First-principles data

## Si2H6(ads) on Si-precovered Mo(321) with an Si areal density of 5.4 × 10^14 cm⁻², 1.11 nm² of surface per periodic cell
rev-vdW-DF2 results
remark: an adsorbate has partly split; it may split as it lands
minimum bond length from adsorbed-species silicon to surface molybdenum: 2.46 Å
minimum bond length from adsorbed-species hydrogen to surface molybdenum: 1.82 Å
largest Si-H bond length inside the adsorbate: 1.67 Å
silicon–silicon bond length in the adsorbate: 2.82 Å

## amorphous In-Ga-Zn oxide (In:Ga:Zn = 10:1:1), In atom (neighbours O at 2.09, 2.10, 2.14, 2.17 and 2.49 Å; nearest metal Zn at 3.22 Å; 1.8 Å from the defect) at an O vacancy (charge +2; the missing O was bonded to 3 In; nearest metals In at 1.8 Å, In at 2.4 Å, In at 2.5 Å, In at 3.2 Å and In at 3.3 Å)
HSE06 ΔSCF on r²SCAN geometries results
remark: not checked against measurements; a learned potential made the glass; without the cell's charged background, about 0.2 eV higher per unit of positive charge
In 3d core-level binding energy shift relative to the In average in the defect-free film: 0.67 eV

## low-density amorphous SiO2 network, reaction Si-O + NH3 → Si-NH2 + H-O of one molecule with one Si-O bond, min. found across such bonds
r²SCAN+rVV10 results
remark: barely checked against measurements; the glass is a bond-switching model; probably about 0.2 eV too low, to judge by coupled cluster on molecules
ETS (vs. free gas + empty glass): 0.56 eV

## parallel-stacked 3-layer MoS2 with an AbA BcB AbA sequence, sites labeled bottom to top, uppercase for anions and lowercase for cations
rev-vdW-DF2 results
remark: not checked against measurements; this method probably binds layers somewhat too strongly
binding energy per pair of adjacent layers: 22.62 meV/Å^2

## Ga substituting for As near the interface of Al2O3 with the cation-terminated In0.5Ga0.5As(001) surface, depth 2.6 Å into In0.5Ga0.5As from interface 1 (top cation-terminated In0.5Ga0.5As(001)/Al2O3 interface), bonded to 2 Ga and 2 In
HISS results
remark: one site in one model; includes a wider rearrangement of the stack; not converged with the cell's size; its depth differs with its charge; the same calculation in HSE06 missed its lab check
Hubbard U of the defect level, U_eff, with q = +1 as the middle charge state: -1.00 eV
Hubbard U of the defect level, U_eff, with q = 0 as the middle charge state: 1.73 eV

## Ge4 S1 Se3 (P-1), Ta substituting for Ge (TaGe), chemically ordered alloy, 2i lattice site, coordination shell of 1 S and 2 Se with mean radius 2.53 Å
DD-RSH-CAM results
ZPL (h⁺ capture at q = 0): 0.72 eV
reorganization energy for hole capture by the q = 0 defect: 0.24 eV
mean energy of the phonons coupled to hole capture by a centre of charge 0: 16 meV
classical NMP hole-capture barrier (initial charge state 0): 0.24 eV
emission peak energy for radiative hole capture in charge state 0: 0.48 eV
emission FWHM at 300 K for hole capture in charge state 0: 0.27 eV

## bare Si0.5Ge0.5(100) in the p(2×2) buckled-dimer reconstruction, O atom (bonded to H and O, and to Si of the surface) of intact adsorbed H2O2, coverage = 0.82/nm2
r²SCAN+rVV10 results
remark: one random arrangement of the alloy; at best metastable, as a reacted form is lower
d(O–H): 0.99 Å
r(O-O): 1.47 Å
adsorbate–surface O–Si bond length: 1.92 Å
height h above the top non-H atom of the adsorbate-free slab: 1.0 Å

## Si(NH2)(OH)2-N(SiH3)2 + HO2⁻ (O-O intact) in aqueous solution, Si-N bond cleavage (silicon nitride cluster model), associative attack at 1 molar etchant, with 3 more water molecules included explicitly
ωB97M-V/SMD//B3LYP-D4 results
remark: this method missed its lab check
third-intermediate (adduct) electronic energy relative to the reactants at infinite separation: -86.2 kJ/mol
electronic energy change from the separated reactants to the fourth transition state (transfer of hydrogen): -39.2 kJ/mol
E(adduct INT4) − E(separated reactants): -42.2 kJ/mol
electronic energy of the 5th TS (Si-N bond breaks) minus the sum of the electronic energies of the isolated reactants: -40.1 kJ/mol
ΔE_elec of the product complex vs. separated reactants: -111.4 kJ/mol

## gallium nitride GaN, Rh substituting for Ga (RhGa), charge +1, spin 1/2, about C1 symmetry, nucleus: Ga with 4 N at 1.94 to 1.99 Å, 3.24 Å from the atom with the most spin
DD-PBE0 on HSE06 geometries results
nuclear quadrupole coupling constant (NQCC) of gallium-69: 12.4 MHz
N↑ − N↓ in the atom's Voronoi cell: 0.004 electrons

## protonolysis reaction SiHCl3(g) + HBr(g) → SiHBrCl2(g) + HCl(g)
transition-state theory with Eckart tunneling on r²SCAN-D4//ωB97X-D3(BJ) results
remark: the same calculation in ωB97M-V missed its lab check on rates
base-10 logarithm of the limiting high-pressure rate constant k∞ in cm³ molecule⁻¹ s⁻¹ at 100 °C: -32.6
base-10 logarithm of the limiting high-pressure rate constant k∞ in cm³ molecule⁻¹ s⁻¹ at 200 °C: -28.4
base-10 logarithm of the limiting high-pressure rate constant k∞ in cm³ molecule⁻¹ s⁻¹ at 300 °C: -25.6
base-10 logarithm of the limiting high-pressure rate constant k∞ in cm³ molecule⁻¹ s⁻¹ at 400 °C: -23.6

## AlH(CH3)2* dissociation to Al(CH3)2* + H* on the (100) face of Al-terminated RuAl carrying 1.9 PF3 per nm², 1.07 nm² of surface per periodic cell
harmonic transition-state theory on RPBE//rev-vdW-DF2 results
log10 of the backward rate constant in site⁻¹ s⁻¹ at 300 °C and unit coverages: 9.8
log10 of the reactive sticking coefficient at 300 °C, neglecting site blocking by the layer: -1.6

## a-InGaZnO4 terminated by OH at an areal density of 6.9 nm⁻², band of the symmetric C-H stretch of CH3 bonded to C (2 modes per cell) at the reacting site before the step O-H* + O-SiH2(NEt2)* → (O)2SiH2* + HNEt2 (earlier: SiH2(NEt2)2 binds at O-H and loses NEt2 as HNEt2), cell covering 1.2 square nanometres
DFT (PBEsol) results
remark: such values missed their lab check in r2SCAN+rVV10; one small patch, and a learned potential made the glass
intensity-weighted ⟨ν̃_harm⟩: 2951 cm-1

## hexagonal La2O3, F–vacancy defect pair (FO–VO), charge -1, spin 1, on the O site with 6 La at a mean 2.73 Å and the O site with 4 La at a mean 2.39 Å, about Cs symmetry, nucleus: La with 6 O at 2.41 to 3.04 Å, with the most spin
hybrid DFT (HSE06) results
remark: hardly checked against measurements for such a metal; the orbital term is left out, and may be large; the isotropic part lacks core polarization
isotropic HFCC for lanthanum-139: 149 MHz
anisotropic HF constant b of ¹³⁹La (defined by A∥ = a + 2b): 6.64 MHz

## hydroxylated monoclinic HfO2(001), with 7.6 bridging OH per nm², reaction O-H* + O-BCl2* → (O)2BCl* + HCl (later ligand exchange; following O-H* + BCl3 → O-BCl2* + HCl; the grafted B is bonded to two O of the surface), calculated in a cell of 1.06 square nanometers
rev-vdW-DF2//r²SCAN+rVV10 results
remark: r2SCAN+rVV10 missed its lab check on barriers; a lower path may exist; the initial surface has a lower form; the products lie above the transition state; the saddle covers only part of the step
activation energy: 0.41 eV

## pristine AlN (10-10) facet, F atom (bonded to C; F-C 1.34 Å; one of 6 alike) of intact adsorbed octafluorocyclobutane, coverage = 1.08/nm2
r²SCAN ΔSCF on r²SCAN+rVV10 geometries results
remark: not checked against measurements
initial-state contribution to the F 1s core-level shift relative to F bonded to C in gas-phase C4F8: 0.50 eV

## single sheet of AlTe in the GaSe structure type on a polar single sheet of In2S3 in the α-In2Se3 structure type, 1×1 on 1×1 supercells, polar layer strained to fit, its dipole pointing away from the GaSe-type AlTe on its sixfold side
r²SCAN+rVV10 results
remark: not checked against measurements; rough, as the gap is nearly or fully closed
E_VBM − E_vac (top-side vacuum, k at 0.27 of Γ→K): -5.412 eV
fraction of the VBM state localized on layer 1 from the bottom: 12 %
fraction of the VBM state localized on layer 2 from the bottom: 88 %
E_CBM(Γ) − E_vac (top side): -5.329 eV
layer-projected weight of the conduction band minimum (CBM) on layer 1 from the bottom: 55 %
layer-projected weight of the conduction band minimum (CBM) on layer 2 from the bottom: 45 %